Crystal	System	Theory	Remark	Result
gaseous TaFCl2⁺	doublet, cation of: dichlorofluorotantalum	ωB97X-D3(BJ)	-	zero-point energy correction 0.126 eV
Er-doped monoclinic ZrO2 (P21/c) with Er on 12.5% of cation sites and charge-compensating vacancies on 3.12% of O sites	0 GPa, Zr28Er4O62 quasirandom supercell, single configuration	r2SCAN+rVV10	not checked against measurements	⟨ε∞⟩ 4.72
clean cobalt (0001) surface	reaction MoO2Cl2 → MoOCl2* + O*, A = 0.84 nm², P = 10 Pa	transition-state theory on optB88-vdW//r2SCAN+rVV10	r2SCAN+rVV10 missed its lab check on sticking probabilities; the product can fall back, so it assumes a further step that takes 1 s; the product is barely a minimum; with estimated vibrations	log10 of the net rate per site in s⁻¹ at 150 °C, ignoring competing reactions -7.2; log10 of the net rate per site in s⁻¹ at 250 °C, ignoring competing reactions -5.8; log10 of the net rate per site in s⁻¹ at 350 °C, ignoring competing reactions -4.8; log10 of the net rate per site in s⁻¹ at 450 °C, ignoring competing reactions -4.2
amorphous Ga-Zn oxide (Ga:Zn = 5:1)	Zn atom (bonded to 4 O; 3.57 Å from the defect) at an O vacancy (charge +2; the missing O was bonded to 3 Ga; nearest metals Ga at 2.3 Å, Ga at 2.3 Å, Ga at 2.6 Å, Ga at 2.8 Å and Ga at 3.5 Å)	HSE06 on r2SCAN geometries	such values missed their lab check; a learned potential made the glass	⁶⁷Zn quadrupole coupling constant (C_Q) -31.8 MHz